Relaxed structures from a DFT study of interstitial C in InAl3As4 (P-43m)

They can include metastable forms and reference structures, such as a clean host or a free molecule. Learned potentials proposed many of the starting structures, and made any amorphous part.

A periodic cell (Al18As24CIn6), relaxed in HSE06:
49
Lattice="-5.7807 -5.7807 5.7807 -5.7807 5.7807 5.7807 -5.7807 0 -11.5614" pbc="T T T"
As -7.298 -1.506 -9.982
As -10.096 -1.62 -7.192
As -10.082 4.312 -7.196
As -7.53 1.29 -7.088
Al -8.578 -2.922 -5.717
In -5.696 -0.007 -5.728
Al -8.748 2.9 -5.653
In -11.494 -0.046 -5.642
As -10.052 -4.221 -4.169
As -7.228 -1.474 -4.208
As -9.996 1.446 -4.097
Al -12.312 -3.195 -3.018
As -10.419 -1.848 -2.884
Al -2.917 0.056 -2.935
Al -14.483 0.032 -2.832
Al -11.549 2.868 -2.831
Al -8.535 -0.047 -2.577
As -7.283 -4.204 -1.483
As -4.252 -1.485 -1.516
As -7.151 1.616 -1.452
As -10.009 4.287 -1.5
As -12.952 1.397 -1.432
C -9.532 -1.253 -1.294
In -11.196 -0.188 -0.154
Al -8.674 -2.604 -0.13
In -5.75 0.002 0.029
Al -8.613 2.927 0.027
In -0.083 0.037 0.052
As -9.994 -4.139 1.404
As -12.986 -1.441 1.396
As -7.253 -1.477 1.546
As -9.988 1.491 1.479
As -7.261 4.324 1.535
As -4.293 1.512 1.561
Al -11.545 -2.832 2.81
Al -5.814 -2.909 2.921
Al -3.027 -0.111 2.944
Al -14.374 0.013 2.912
Al -8.602 0.053 2.916
Al -11.512 2.863 2.874
Al -5.796 2.916 2.95
As -10.116 -1.417 4.195
As -7.349 -4.26 4.294
As -7.221 1.492 4.37
Al -8.859 -2.888 5.68
In -11.567 0.054 5.791
Al -8.652 2.912 5.794
As -7.558 -1.488 7.149
As -10.057 1.539 7.313

A periodic cell (Al18As24CIn6), relaxed in DD-RSH-CAM:
49
Lattice="-5.7807 -5.7807 5.7807 -5.7807 5.7807 5.7807 -5.7807 0 -11.5614" pbc="T T T"
As -7.299 -1.508 -9.98
As -10.095 -1.626 -7.194
As -10.081 4.312 -7.196
As -7.537 1.289 -7.085
Al -8.577 -2.924 -5.717
In -5.696 -0.007 -5.728
Al -8.751 2.902 -5.651
In -11.491 -0.051 -5.636
As -10.05 -4.214 -4.162
As -7.231 -1.476 -4.206
As -9.993 1.448 -4.092
Al -12.316 -3.195 -3.014
As -10.419 -1.848 -2.882
Al -2.918 0.058 -2.936
Al -14.483 0.033 -2.831
Al -11.55 2.869 -2.831
Al -8.533 -0.046 -2.577
As -7.285 -4.202 -1.484
As -4.25 -1.488 -1.52
As -7.151 1.619 -1.454
As -10.006 4.285 -1.503
As -12.952 1.397 -1.433
C -9.523 -1.255 -1.299
In -11.193 -0.192 -0.159
Al -8.674 -2.603 -0.134
In -5.749 0.001 0.029
Al -8.613 2.927 0.027
In -0.082 0.042 0.055
As -9.991 -4.134 1.403
As -12.988 -1.44 1.394
As -7.257 -1.48 1.547
As -9.987 1.491 1.478
As -7.264 4.322 1.538
As -4.291 1.515 1.564
Al -11.545 -2.831 2.807
Al -5.816 -2.911 2.92
Al -3.029 -0.113 2.945
Al -14.373 0.013 2.911
Al -8.601 0.055 2.916
Al -11.512 2.862 2.872
Al -5.796 2.917 2.952
As -10.115 -1.417 4.19
As -7.352 -4.258 4.293
As -7.219 1.491 4.372
Al -8.862 -2.888 5.678
In -11.567 0.054 5.792
Al -8.65 2.912 5.793
As -7.563 -1.49 7.152
As -10.054 1.541 7.315

A periodic cell (Al18As24CIn6, charge +1, atomic moments summing to 0.5 μB), relaxed in r2SCAN:
49
Lattice="-5.7807 -5.7807 5.7807 -5.7807 5.7807 5.7807 -5.7807 0 -11.5614" pbc="T T T"
As -7.238 1.464 -7.362
As -10.059 4.257 -7.26
Al -8.685 2.754 -5.868
Al -8.616 -2.749 -5.841
In -5.694 0.065 -5.822
As -7.243 -1.401 -4.32
As -10.075 1.464 -4.303
As -13.033 4.241 -4.276
As -9.94 -3.994 -4.157
C -8.679 -4.728 -2.89
Al -5.723 -2.741 -2.941
Al -8.672 0.018 -2.891
Al -11.65 2.738 -2.906
Al -5.693 2.747 -2.868
Al -11.622 -2.739 -2.837
Al -2.785 -0.01 -2.842
As -7.411 -3.995 -1.626
As -4.23 -1.463 -1.484
As -10.095 -1.405 -1.462
As -13.189 1.454 -1.499
As -7.268 1.461 -1.478
As -10.201 3.973 -1.36
In -5.758 -0.012 0.037
In -11.636 0.061 0.036
Al -8.727 -2.75 0.065
Al -8.654 2.752 0.096
In -17.19 0.014 0.157
As -12.917 -1.797 1.363
As -9.936 -4.318 1.509
As -4.26 1.506 1.523
As -7.28 4.263 1.482
As -7.276 -1.48 1.557
As -10.105 1.465 1.586
Al -2.867 -0.023 2.845
Al -5.779 -2.918 2.884
Al -14.451 -0.83 2.893
Al -8.692 -0.022 2.938
Al -5.782 2.887 2.89
As -4.287 -1.482 4.223
As -10.079 -1.537 4.281
As -7.303 1.512 4.268
As -7.185 -4.294 4.374
In -11.718 0.011 5.613
In -5.802 -0.015 5.738
Al -8.672 -2.904 5.794
Al -8.676 2.878 5.777
As -10.155 1.473 7.188
As -7.328 -1.46 7.262
Al -8.777 -0.013 8.625

A periodic cell (Al18As24CIn6, charge -1, atomic moments summing to 0.5 μB), relaxed in r2SCAN:
49
Lattice="-5.7807 -5.7807 5.7807 -5.7807 5.7807 5.7807 -5.7807 0 -11.5614" pbc="T T T"
Al -8.609 0.072 -8.719
As -7.147 1.552 -7.379
In -11.549 0.004 -5.78
In -5.75 0.019 -5.786
Al -8.593 2.856 -5.82
Al -8.862 -2.687 -5.667
C -10.243 -3.104 -4.362
As -10.008 1.507 -4.294
As -7.253 -1.441 -4.247
Al -11.497 -2.667 -2.993
Al -5.794 -2.873 -2.877
Al -5.711 2.826 -2.861
Al -11.543 2.852 -2.889
Al -8.655 0.019 -2.847
Al -2.826 0.009 -2.84
Al -14.484 0.108 -2.824
As -7.311 -4.277 -1.499
As -4.259 -1.502 -1.497
As -7.263 1.511 -1.455
As -10.071 -1.408 -1.417
As -13.13 1.649 -1.446
As -10.059 4.16 -1.392
Al -8.687 -2.866 0.008
In -5.766 -0.021 0.013
In -11.665 0.074 0.033
Al -8.663 2.833 0.096
As -15.349 0.874 1.2
As -9.99 -4.308 1.528
As -12.975 -1.617 1.538
As -7.306 -1.488 1.522
As -4.249 1.517 1.459
As -7.26 4.27 1.535
As -10.087 1.486 1.569
Al -5.777 -2.831 2.904
Al -8.677 0.009 2.926
Al -5.753 2.852 2.872
Al -14.372 -0.237 3.045
As -4.262 -1.379 4.176
As -4.237 4.206 4.218
As -7.22 -4.25 4.34
As -10.044 -1.504 4.298
As -7.282 1.519 4.285
In -5.789 5.627 5.749
Al -8.638 -2.835 5.811
In -11.57 0.009 5.791
Al -8.684 2.879 5.792
As -7.372 -1.355 7.311
As -10.103 1.537 7.301
As -7.304 4.231 7.302

A periodic cell (Al18As24CIn6, charge -1, atomic moments summing to 0.5 μB), relaxed in r2SCAN with forces of up to 0.11 eV/Å left:
49
Lattice="-5.7807 -5.7807 5.7807 -5.7807 5.7807 5.7807 -5.7807 0 -11.5614" pbc="T T T"
As -7.364 1.575 -7.287
As -10.096 4.273 -7.223
Al -8.71 -2.898 -5.779
In -11.554 -0.036 -5.777
In -5.887 0.052 -5.782
In -11.535 -5.758 -5.67
Al -8.701 2.927 -5.744
As -13.068 -1.529 -4.271
As -7.302 -1.51 -4.286
As -10.075 1.486 -4.253
As -9.943 -4.308 -4.198
Al -11.793 2.732 -2.974
Al -11.536 -2.932 -2.903
Al -8.665 -0.016 -2.875
Al -2.816 -0.003 -2.908
Al -5.738 2.839 -2.941
As -10.666 4.577 -2.008
As -4.229 -1.497 -1.57
As -7.165 -4.181 -1.527
As -10.051 -1.522 -1.509
As -13.165 1.401 -1.478
As -7.199 1.435 -1.535
C -8.882 4.348 -1.283
Al -8.62 -2.889 -0.035
In -5.734 -0.052 -0.016
In -11.535 -0.004 -0.006
Al -8.442 2.972 -0.046
As -9.996 -4.323 1.441
As -1.611 -1.535 1.433
As -9.988 1.582 1.388
As -13.019 -1.523 1.491
As -7.268 -1.512 1.503
As -4.275 1.506 1.485
As -7.163 4.253 1.603
Al -8.684 0.025 2.83
Al -11.493 2.933 2.815
Al -5.767 -2.914 2.882
Al -2.895 0.008 2.874
Al -5.736 2.847 2.958
Al -14.277 -0.123 3.103
As -10.051 -1.505 4.231
As -4.269 -1.507 4.246
As -7.254 -4.281 4.301
As -7.292 1.459 4.273
Al -8.717 2.858 5.72
Al -8.669 -2.882 5.756
In -11.579 -0.025 5.758
As -10.055 1.474 7.264
Al -8.725 -0.067 8.677
